DFT results

## extra Co atom in porous organosilicate dielectric (SiCOH) with 2 CH3 : 3 Si, charge 0, mean over cells' lowest sites
DFT (r2SCAN) results
remark: this method missed its lab check; the glass is a bond-switching model
nearest-neighbour distance from Co: 1.54 Å

## an extra Co atom in amorphous Si3N4, charge 0, mean over cells' lowest sites
DFT (r2SCAN) results
remark: this method missed its lab check; a learned potential made the glass; the guest binds to a flaw of the glass in some cells
nearest-neighbour distance from Co: 1.96 Å